formula & space group & case & functional & remark & result & measured \\
\hline
Au4GaAl7 & R3m & - & DFT (PBE) & - & electronic density of states near the Fermi level (within about 0.4 eV) 0.291 states/eV per atom & - \\
Ga4GeTe7 & P-3m1 & - & DFT (LDA) & - & electronic density of states near the Fermi level (within about 0.4 eV) 0.438 states/eV per atom & - \\
NbTi3Ge4Si4 & C2 & - & DFT (r2SCAN) & - & electronic density of states near the Fermi level (within about 0.4 eV) 0.291 states/eV per atom & - \\
InAuS & Pma2 & - & DFT (PBEsol) & - & electronic density of states near the Fermi level (within about 0.4 eV) 0.155 states/eV per atom & - \\
Co3Pd2 & I4/mmm & no spin & DFT (LDA) & - & electronic density of states near the Fermi level (within about 0.4 eV) 2.315 states/eV per atom & - \\
NaMo$_6$Se$_8$ & R$\bar{3}$ & biaxially strained by +2% in the (10$\bar{1}$0) plane & DFT (PBEsol) & - & electronic density of states near the Fermi level (within about 0.4 eV) 0.528 states/eV per atom; strain energy E$_s$ 3.346 meV atom⁻¹; mean in-plane stress (negative in compression) 1.550 GPa & - \\
Hf$_3$W$_3$Zr$_2$C$_4$ & P3m1 & - & BLYP & - & electronic density of states near the Fermi level (within about 0.4 eV) 0.657 states/eV per atom & - \\
MgNi$_2$P & Pnma & -0.5% uniaxial deformation along [001] & DFT (r2SCAN) & - & electronic density of states near the Fermi level (within about 0.4 eV) 0.364 states/eV per atom & - \\
RuMo3Si8 & Cmmm & - & DFT (PBEsol) & - & electronic density of states near the Fermi level (within about 0.4 eV) 0.334 states/eV per atom & - \\
Fe$_3$CoNi$_8$ & P2/m & +3% biaxial (010) strain at constant perpendicular cell length & DFT (PBE) & - & electronic density of states near the Fermi level (within about 0.4 eV) 0.773 states/eV per atom; electron spin polarization in an energy window around E$_F$ -55.56 %; highest spin moment of any atom 2.925 μ_B & - \\
TiMn$_2$ Laves phase & - & - & RPBE & - & electronic density of states near the Fermi level (within about 0.4 eV) 1.349 states/eV per atom & - \\
CrTaN$_2$ & P4/mmm & NM calculation & DFT (PBEsol) & - & electronic density of states near the Fermi level (within about 0.4 eV) 1.018 states/eV per atom & - \\
alpha-Ta5Si3 & I4/mcm & +1.6% biaxial strain in the (001) plane, other dimensions held & DFT (PBEsol) & - & electronic density of states near the Fermi level (within about 0.4 eV) 0.388 states/eV per atom; strain energy E$_s$ 13.10 meV atom⁻¹; mean in-plane stress (negative in compression) 8.150 GPa & - \\
SbI$_4$ & Imma & - & DFT (PBE) & doubtful & electronic density of states near the Fermi level (within about 0.4 eV) 0.709 states/eV per atom & - \\
Ti$_2$S$_2$TeSe & P3m1 & - & optB88-vdW & - & electronic density of states near the Fermi level (within about 0.4 eV) 0.344 states/eV per atom & - \\
Nb3WO8 & Cmmm & at 9 GPa & optB88-vdW & - & electronic density of states near the Fermi level (within about 0.4 eV) 0.439 states/eV per atom & - \\
Ta5NbC6 & P-6 & at 1.5 GPa & rSCAN & - & electronic density of states near the Fermi level (within about 0.4 eV) 0.440 states/eV per atom & - \\
Ru$_3$IrO$_8$ & Cmmm & biaxially strained by -1% in the (010) plane & LAK & - & electronic density of states near the Fermi level (within about 0.4 eV) 0.481 states/eV per atom; strain energy E$_s$ 4.803 meV atom⁻¹; mean in-plane stress (negative in compression) -6.828 GPa & - \\
Co$_4$NiSi$_{10}$ & R$\bar{3}$m & - & DFT (PBEsol) & - & electronic density of states near the Fermi level (within about 0.4 eV) 0.279 states/eV per atom & - \\
In$_2$GaTe$_2$S$_2$ & Pm & - & DFT (r2SCAN) & - & electronic density of states near the Fermi level (within about 0.4 eV) 0.255 states/eV per atom & - \\
PdPt$_5$GeSi$_5$ & Pmm2 & - & DFT (PBE) & - & electronic density of states near the Fermi level (within about 0.4 eV) 0.174 states/eV per atom & - \\
Mn$_3$GaN & Pm$\bar{3}$m & AFM, alternating (111) planes & DFT (r2SCAN) & - & electronic density of states near the Fermi level (within about 0.4 eV) 0.646 states/eV per atom; highest spin moment of any atom 2.500 μ_B & Mn3GaN (cubic, Pm-3m): ordered moment = 2.34 μB (for Mn, 4.2 K) \\
Pd5Si6 & C2/c & at 6 GPa & TPSS & - & electronic density of states near the Fermi level (within about 0.4 eV) 0.308 states/eV per atom & - \\
B$_4$Ge & R$\bar{3}$m & - & DFT (PBEsol) & doubtful & electronic density of states near the Fermi level (within about 0.4 eV) 0.046 states/eV per atom & - \\